Calculated properties

TiBaN₂(001) slab [No. 129]; r2SCAN (remark: on (001), N next to Ba, H to Ba and N); activation barrier Ea for NH₃(ads) dissociation calculated with the r2SCAN functional 0.15 eV; transition-state energy ETS for dissociative adsorption of NH₃ (r²SCAN) -0.32 eV
Mg₂Y₂Si₂Te(0001) slab [No. 194]; r2SCAN (remark: on (0001), N next to Mg, H to Mg and Si); activation barrier Ea for NH₃(ads) dissociation calculated with the r2SCAN functional 1.22 eV; kinetic barrier to dissociative adsorption of NH₃ gas with the r2SCAN meta-GGA 0.32 eV; transition-state energy ETS for dissociative adsorption of NH₃ (r²SCAN) 0.32 eV
HfNb₄C₃NH(103) slab [No. 8]; r2SCAN (remark: on the second side of (103), N next to Hf, H to C and Hf); activation barrier Ea for NH₃(ads) dissociation calculated with the r2SCAN functional 0.99 eV; transition-state energy ETS for dissociative adsorption of NH₃ (r²SCAN) -0.24 eV
Sc₂CSe(100) slab [No. 227]; r2SCAN (remark: on (100), N next to Sc, H to C and Sc); activation barrier Ea for NH₃(ads) dissociation calculated with the r2SCAN functional 0.63 eV; transition-state energy ETS for dissociative adsorption of NH₃ (r²SCAN) -0.31 eV
Sn₃Ba₉Na₂O₄(010) slab [No. 65]; r2SCAN (remark: on (010), N next to Ba, H to Ba and O); activation barrier Ea for NH₃(ads) dissociation calculated with the r2SCAN functional 0.16 eV; transition-state energy ETS for dissociative adsorption of NH₃ (r²SCAN) -0.52 eV
Th4Ge3Bi [Pmmm], (001) surface; r2SCAN (remark: on the ThGe side of (001), N next to Th, H to Ge and Th); activation barrier Ea for NH₃(ads) dissociation calculated with the r2SCAN functional 0.96 eV; transition-state energy ETS for dissociative adsorption of NH₃ (r²SCAN) -0.1 eV; r2SCAN energy of NH₃ fragments coadsorbed on neighboring sites -0.79 eV
YNi4Zn2 [I4/mmm], (112) surface; r2SCAN (remark: on (112), N next to Ni and Y, H to Ni); activation barrier Ea for NH₃(ads) dissociation calculated with the r2SCAN functional 0.99 eV; transition-state energy ETS for dissociative adsorption of NH₃ (r²SCAN) -0.04 eV; r2SCAN energy of NH₃ fragments coadsorbed on neighboring sites -1.37 eV
SnZnSr₂N₂(110) slab [No. 99]; r2SCAN (remark: on (110), N next to Sr, H to N and Sr); activation barrier Ea for NH₃(ads) dissociation calculated with the r2SCAN functional 0.27 eV; transition-state energy ETS for dissociative adsorption of NH₃ (r²SCAN) -0.29 eV
Zn₂Ba₄O(001) slab [No. 123]; r2SCAN (remark: on the BaO side of (001), N next to Ba, H to Ba and O); activation barrier Ea for NH₃(ads) dissociation calculated with the r2SCAN functional 0.26 eV; transition-state energy ETS for dissociative adsorption of NH₃ (r²SCAN) -0.31 eV
Ni₄YGe(10-10) slab [No. 180]; r2SCAN (remark: on the Y3Ni2Ge side of (10−10), N next to Ni and Y, H to Ni); activation barrier Ea for NH₃(ads) dissociation calculated with the r2SCAN functional 0.55 eV
NiScAs(210) slab [No. 62]; r2SCAN (remark: on (210), N next to Sc, H to Ni and Sc); activation barrier Ea for NH₃(ads) dissociation calculated with the r2SCAN functional 1.11 eV; transition-state energy ETS for dissociative adsorption of NH₃ (r²SCAN) -0.03 eV; r2SCAN energy of NH₃ fragments coadsorbed on neighboring sites -0.89 eV
VZn₁₃O₁₄(12-30) slab [No. 143]; r2SCAN (remark: on the Zn6VO7 side of (12−30), N next to V, H to Zn); activation barrier Ea for NH₃(ads) dissociation calculated with the r2SCAN functional 1.11 eV; transition-state energy ETS for dissociative adsorption of NH₃ (r²SCAN) -0.25 eV; r2SCAN energy of NH₃ fragments coadsorbed on neighboring sites -1.37 eV
Ni₁₄MoSi(101) slab [No. 123]; r2SCAN (remark: on the MoNi7 side of (101), N next to Mo, H to Mo and Ni); activation barrier Ea for NH₃(ads) dissociation calculated with the r2SCAN functional 1.08 eV; transition-state energy ETS for dissociative adsorption of NH₃ (r²SCAN) -0.23 eV
CuLaGeN(001) slab [No. 129]; r2SCAN (remark: on (001), nearest to N); activation barrier Ea for NH₃(ads) dissociation calculated with the r2SCAN functional 0.29 eV; transition-state energy ETS for dissociative adsorption of NH₃ (r²SCAN) -0.39 eV
ThGeO(021) slab [No. 63]; r2SCAN (remark: on (021), N next to Th, H to Ge and Th); activation barrier Ea for NH₃(ads) dissociation calculated with the r2SCAN functional 0.99 eV; transition-state energy ETS for dissociative adsorption of NH₃ (r²SCAN) -0.06 eV; r2SCAN energy of NH₃ fragments coadsorbed on neighboring sites -0.52 eV
Heusler SnCo₂Lu(110) slab; r2SCAN (remark: on (110), N next to Lu, H to Co and Lu); activation barrier Ea for NH₃(ads) dissociation calculated with the r2SCAN functional 0.88 eV; transition-state energy ETS for dissociative adsorption of NH₃ (r²SCAN) -0.19 eV